Computed values

[r²SCAN] L10 FePd (P4/mmm), temperature: 300 K: median MFP of heat-carrying phonons = 9.1 nm, κ-weighted median phonon speed = 2.7 km s⁻¹, median lifetime of heat-carrying phonons = 3.3 ps
[r2SCAN+rVV10] Hg2WO4 (C2/c), temperature: 600 K: median MFP of heat-carrying phonons = 8.2 nm, κ-weighted median phonon speed = 1.8 km s⁻¹, median lifetime of heat-carrying phonons = 5.4 ps
[r²SCAN] LiAuF4 (C2/c), temperature: 300 K: median MFP of heat-carrying phonons = 13 nm, κ-weighted median phonon speed = 1.7 km s⁻¹, median lifetime of heat-carrying phonons = 7.1 ps
[r²SCAN] PtSnO4 (I41md), at 600 K: median MFP of heat-carrying phonons = 25 nm, κ-weighted median phonon speed = 3.3 km s⁻¹, median lifetime of heat-carrying phonons = 6.3 ps
[r²SCAN] α-Li2MnSnS4, temperature: 300 K: median MFP of heat-carrying phonons = 94 nm, κ-weighted median phonon speed = 2.1 km s⁻¹, median lifetime of heat-carrying phonons = 42 ps
[r2SCAN+U] Ba2MnHfO6 (Fm-3m), temperature: 300 K: median MFP of heat-carrying phonons = 71 nm, κ-weighted median phonon speed = 3.1 km s⁻¹, median lifetime of heat-carrying phonons = 18 ps
[r²SCAN] CaSnO2S (P4mm), temperature: 300 K: median MFP of heat-carrying phonons = 48 nm, κ-weighted median phonon speed = 3.1 km s⁻¹, median lifetime of heat-carrying phonons = 13 ps
[r²SCAN] Cs2LiVO4 (Cmc21), temperature: 300 K: median MFP of heat-carrying phonons = 11 nm, κ-weighted median phonon speed = 1.7 km s⁻¹, median lifetime of heat-carrying phonons = 5.6 ps
[r²SCAN] ScGaTeO6 (P-31c), temperature: 300 K: median MFP of heat-carrying phonons = 53 nm, κ-weighted median phonon speed = 3.7 km s⁻¹, median lifetime of heat-carrying phonons = 12 ps
[r²SCAN] CuGaTeS (Cc), at 600 K: median MFP of heat-carrying phonons = 69 nm, κ-weighted median phonon speed = 2.3 km s⁻¹, median lifetime of heat-carrying phonons = 29 ps
[r²SCAN] SrZn2N2 (P-3m1), at 600 K: median MFP of heat-carrying phonons = 13 nm, κ-weighted median phonon speed = 3.2 km s⁻¹, median lifetime of heat-carrying phonons = 3.3 ps
[r²SCAN] BaNbO2N (P4mm), temperature: 300 K: median MFP of heat-carrying phonons = 24 nm, κ-weighted median phonon speed = 3.4 km s⁻¹, median lifetime of heat-carrying phonons = 9.1 ps
[r²SCAN] rhombohedral Ca3SiO5, temperature: 300 K: median MFP of heat-carrying phonons = 12 nm, κ-weighted median phonon speed = 3.7 km s⁻¹, median lifetime of heat-carrying phonons = 3.2 ps
[r²SCAN] SiP2O7 (P21/c), temperature: 300 K: median MFP of heat-carrying phonons = 73 nm, κ-weighted median phonon speed = 5.2 km s⁻¹, median lifetime of heat-carrying phonons = 12 ps
[r2SCAN+rVV10] ordered CrSI0.5Br0.5 (Pmm2), temperature: 300 K: median MFP of heat-carrying phonons = 30 nm, κ-weighted median phonon speed = 2.3 km s⁻¹, median lifetime of heat-carrying phonons = 15 ps
[r²SCAN] Pr4O4Se3 (Amm2), temperature: 600 K: median MFP of heat-carrying phonons = 9.6 nm, κ-weighted median phonon speed = 2.2 km s⁻¹, median lifetime of heat-carrying phonons = 4.7 ps
[r2SCAN+U] Mg3NiO4 (Pm-3m), temperature: 600 K: median MFP of heat-carrying phonons = 77 nm, κ-weighted median phonon speed = 5.2 km s⁻¹, median lifetime of heat-carrying phonons = 11 ps
[r²SCAN] Lu2MnS4 (Fd-3m), temperature: 600 K: median MFP of heat-carrying phonons = 91 nm, κ-weighted median phonon speed = 2.1 km s⁻¹, median lifetime of heat-carrying phonons = 34 ps
[r2SCAN+rVV10] AgAlTeSe (Cc), temperature: 300 K: median MFP of heat-carrying phonons = 21 nm, κ-weighted median phonon speed = 1.5 km s⁻¹, median lifetime of heat-carrying phonons = 12 ps
[r2SCAN+U] SrFeRuO6 (P312), temperature: 600 K: median MFP of heat-carrying phonons = 10 nm, κ-weighted median phonon speed = 2.8 km s⁻¹, median lifetime of heat-carrying phonons = 3.8 ps
[r²SCAN] Ba4RhSbO8 (Cmmm), temperature: 600 K: median MFP of heat-carrying phonons = 15 nm, κ-weighted median phonon speed = 2.6 km s⁻¹, median lifetime of heat-carrying phonons = 5.2 ps
[r²SCAN] arsenopyrite-type RuSbS, temperature: 600 K: median MFP of heat-carrying phonons = 68 nm, κ-weighted median phonon speed = 3.3 km s⁻¹, median lifetime of heat-carrying phonons = 20 ps
[r2SCAN+U] CrVO4-type TiPO4 (Cmcm), temperature: 600 K: median MFP of heat-carrying phonons = 17 nm, κ-weighted median phonon speed = 3.9 km s⁻¹, median lifetime of heat-carrying phonons = 4.2 ps
[r²SCAN] YAlO3 (Pnma), at 300 K: median MFP of heat-carrying phonons = 81 nm, κ-weighted median phonon speed = 4.2 km s⁻¹, median lifetime of heat-carrying phonons = 14 ps